{"formula": "Ba2Al3Si", "sg": "Pmm2", "case": "(010) surface", "xc": "r2SCAN", "surface energy [J/m^2]": 0.85}
{"formula": "Sr4LaO(BO3)3", "sg": "Cm", "xc": "r2SCAN", "total magnetic moment per atom [μ_B/atom]": 0.00}
{"formula": "monoclinic Li₃Ni₇P₄", "sg": "C2/m, no. 12", "xc": "r2SCAN", "total magnetic moment per atom [μ_B/atom]": 0.00}
{"formula": "orthorhombic Ti₃Re", "sg": "Immm, no. 71", "xc": "r2SCAN", "volume per atom [Å³/atom]": 16.2}
{"formula": "orthorhombic Ba₂InSbTe₅", "sg": "Pnma, no. 62", "xc": "HSE06", "computed E_gap [eV]": 1.23}
{"formula": "orthorhombic Tm₃CS₂", "sg": "Immm, no. 71", "xc": "r²SCAN, with independent particles", "extinction coefficient k of the film at 365 nm": 1.05, "refractive index n of the film at 365 nm": 2.39}
{"formula": "Gd3ScO6", "sg": "Cmc21", "xc": "r2SCAN", "computed E_gap [eV]": 4.05}
{"formula": "tetragonal Ti₄Al₅(110)", "sg": "I4/mmm, no. 139", "xc": "r2SCAN", "surface energy [J/m^2]": 1.95}
{"formula": "rhombohedral Mn₇F₁₆", "sg": "R3̄, no. 148", "xc": "r2SCAN", "elastic shear modulus [GPa]": 25, "Young modulus [GPa]": 66}
{"formula": "tetragonal ordered CdGe₀.₅Si₀.₅P₂", "sg": "I4̄, no. 82", "case": "temperature: 900, bands: hse06, carriers: holes, doping: 19", "xc": "r²SCAN's bands fitted to HSE06's (with spin-orbit coupling)", "HSE06 band gap of the underlying bands, including spin–orbit coupling [eV]": 2.08}
{"formula": "orthorhombic TbDy₂Pd(010)", "sg": "Pnma, no. 62", "xc": "r2SCAN", "surface energy [J/m^2]": 1.12}
{"formula": "orthorhombic Ni₂Se", "sg": "Cmcm, no. 63", "case": "start: PBEsol", "xc": "G0W0@PBEsol", "τe at 2 eV (G₀W₀, PBEsol starting point) [fs]": 3.3, "electron IMFP at 2 eV from PBEsol-based G0W0 [nm]": 1.88, "quasihole lifetime at 2 eV from one-shot GW on top of PBEsol [fs]": 1.6, "hot-hole inelastic scattering length at 2 eV by G0W0 starting from PBEsol [nm]": 0.2, "electron IMFP at 5 eV from PBEsol-based G0W0 [nm]": 1.1}
{"formula": "monoclinic Nb₅C₄", "sg": "C2/m, no. 12", "xc": "r2SCAN", "ΔHf [eV per atom]": -0.67}
{"formula": "orthorhombic ScIrSi", "sg": "Pnma, no. 62", "xc": "the Boltzmann equation for a metal (on r²SCAN's electron-phonon coupling, with PBEsol's spin-orbit correction)", "electron λ_mfp (300 K, r2SCAN, any SOC correction applied) [nm]": 5.7, "intrinsic (phonon-limited) resistivity ρe-ph at T = 300 K (r²SCAN plus SOC correction, if any) [μΩ·cm]": 86.50, "ρ(300 K) for 8 nm × 8 nm wire (r2SCAN, SOC-corrected where applicable) [μΩ·cm]": 102.4, "r2SCAN Drude scattering time τ of electrons at 300 K, including any SOC correction [fs]": 18.3, "resistivity anisotropy ρ_max/ρ_min": 2.45, "phonon-limited resistivity along the most conductive direction at 300 K [μΩ·cm]": 66.61}
{"formula": "monoclinic In₂AlAsSe₃", "sg": "Cm, no. 8", "xc": "r²SCAN+rVV10", "elastic shear modulus [GPa]": 21, "Young modulus [GPa]": 52}
{"formula": "orthorhombic Mg₂SiSe₄", "sg": "Pnma, no. 62", "case": "temperature: 300", "xc": "Boltzmann equation in the hybrid HSE06", "HSE06-BTE ⟨κl⟩ at 300 K [W/mK]": 2.65, "lattice contribution to the thermal conductivity at 300 K, minimized over direction (Boltzmann equation, HSE06 hybrid functional) [W/mK]": 1.83, "ratio of maximum to minimum directional lattice thermal conductivity at 300 K from the Boltzmann transport equation with HSE06": 2.05, "mode-averaged relative phonon linewidth ⟨Γ/ω⟩ (HSE06 + BTE, 300 K) [%]": 2.26, "κC/(κP + κC) at 300 K (phonon BTE, HSE06) [%]": 9.10}